Task: estimate the r2SCAN on r2SCAN+rVV10 geometries result for a surface Hf atom (bonded to 4 O and 2 F, and to O of the adsorbate; 1.0 Å below the adsorbate-free surface's top heavy atom) beside intact adsorbed acetylacetone (enol) on fluorine-terminated m-HfO2(001) with a bridging F density of 7.6 nm⁻² (coverage 0.95 per nm²) (remark: one of several forms of this termination; the surface is metastable, as it has a lower form).
Answer: atoms-in-molecules (AIM) charge on Hf in the ground state 2.68 e and q_Bader(Hf) with the core hole (hole charge included) 2.85 e